- SrRuRhP2 [I-4m2], Hf substituting for Sr, 1 in 5: r2SCAN+SOC (remark: doubtful: the cell's symmetry or starting geometry may have kept it from a lower structure) density of states within about 0.4 eV of the Fermi energy 0.452 states/eV per atom
- SnHfS2Te2 [P3m1]: LDA density of states within about 0.4 eV of the Fermi energy 0.298 states/eV per atom
- intermetallic Ta5NbW3Ru3 [Pm], neutral W monovacancy (VW) (site 3 of 3), simulation box of 24 atoms: r2SCAN+D3(BJ) (remark: doubtful: the average over energy may be far from the value at the Fermi level itself, and can even change the other way) density of states within about 0.4 eV of the Fermi energy 0.427 states/eV per atom
- intermetallic V5Ga3 [Fmmm], neutral Ga monovacancy (v_Ga) (10-fold site), simulation box of 32 atoms: HISS density of states within about 0.4 eV of the Fermi energy 0.397 states/eV per atom
- intermetallic ZrPt6Sn [P4/mmm]: AM05 density of states within about 0.4 eV of the Fermi energy 0.322 states/eV per atom
- iron cobalt germanide FeCo5Ge3 [P6_3/mcm]: r²SCAN density of states within about 0.4 eV of the Fermi energy 0.758 states/eV per atom, spin polarization near the Fermi level -54.32 %, highest spin magnetic moment among all atomic sites 2.867 μ_B
- intermetallic SrMg6Ga2 [P4/mmm], Cd at the Mg position (CdMg) (site 1 of 3), 1/24 substitution: r2SCAN+rVV10 density of states within about 0.4 eV of the Fermi energy 0.362 states/eV per atom
- hexagonal tungsten mononitride [P-6m2]: LDA density of states within about 0.4 eV of the Fermi energy 0.516 states/eV per atom
- SrCaAg [I4mm], neutral Sr vacancy, 27-atom cell: HSE06 density of states within about 0.4 eV of the Fermi energy 0.714 states/eV per atom
- intermetallic Pt2Cu3 [P4_2/m], neutral Cu monovacancy (VCu) (next to 6 Cu and 6 Pt), simulation box of 40 atoms: r2SCAN+SOC density of states within about 0.4 eV of the Fermi energy 0.613 states/eV per atom
- intermetallic NbRhCo4 [F-43m], neutral Nb-on-Co antisite defect (NbCo), simulation box of 24 atoms: HSE06 density of states within about 0.4 eV of the Fermi energy 0.386 states/eV per atom, spin polarization near the Fermi level -36.87 %, net μ_spin per cell 25.6 μ_B, highest spin magnetic moment among all atomic sites 2.194 μ_B
- intermetallic YPd2Al3 [P6/mmm], neutral Pd-on-Al antisite defect (PdAl), simulation box of 54 atoms: GGA-PBEsol density of states within about 0.4 eV of the Fermi energy 0.452 states/eV per atom
- Zr4N [Pm-3m]: vdW-DF3-opt2 density of states within about 0.4 eV of the Fermi energy 0.854 states/eV per atom
- intermetallic VPt8 [I4/mmm], Ge at the Pt position (Ge_Pt) (next to 10 Pt and 2 V), 1/24 substitution: GGA-PBEsol density of states within about 0.4 eV of the Fermi energy 0.943 states/eV per atom
- intermetallic WMo14Al [P4/mmm], neutral Mo monovacancy (VMo) (site 2 of 5), simulation box of 32 atoms: r2SCAN+SOC density of states within about 0.4 eV of the Fermi energy 0.643 states/eV per atom
- Sr2Rh5Ge4 [Fmmm], Sb substituting for Ge, 1 in 12: HSE06 density of states within about 0.4 eV of the Fermi energy 0.248 states/eV per atom
- intermetallic Ti2TaMo6 [C2/m], neutral Mo monovacancy (VMo) (14-fold site), simulation box of 27 atoms: r²SCAN density of states within about 0.4 eV of the Fermi energy 0.922 states/eV per atom
- intermetallic Mn2Co3Ni3 [P4mm]: TASK density of states within about 0.4 eV of the Fermi energy 0.813 states/eV per atom, spin polarization near the Fermi level -65.91 %, highest spin magnetic moment among all atomic sites 3.656 μ_B
- intermetallic CrNi7 [Fm-3m], Co at the Ni position (CoNi) (next to 12 Ni), 1/28 substitution: r2SCAN+rVV10 density of states within about 0.4 eV of the Fermi energy 1.167 states/eV per atom, spin polarization near the Fermi level -24.88 %, net μ_spin per cell 29.1 μ_B, highest spin magnetic moment among all atomic sites 2.688 μ_B
- Ta6S11Br [P31m], middle pair: r2SCAN+D3(BJ)-ATM density of states within about 0.4 eV of the Fermi energy 0.515 states/eV per atom
- intermetallic SrZn5 [P6/mmm]: r2SCAN+D3(BJ) density of states within about 0.4 eV of the Fermi energy 0.355 states/eV per atom
- lanthanum copper oxide La4CuO7 [C2/m], Hf at the La position (HfLa) (8-fold site), 8.33% Hf doping: r²SCAN density of states within about 0.4 eV of the Fermi energy 0.095 states/eV per atom
- lanthanum aluminum germanide La2AlGe2 [P4/mbm]: r2SCAN-L density of states within about 0.4 eV of the Fermi energy 0.501 states/eV per atom
- calcium magnesium palladium antimonide Ca2MgPd3Sb4 [P-4m2], Cd at the Ca position (CdCa), 1/8 substitution: GGA-PBEsol density of states within about 0.4 eV of the Fermi energy 0.365 states/eV per atom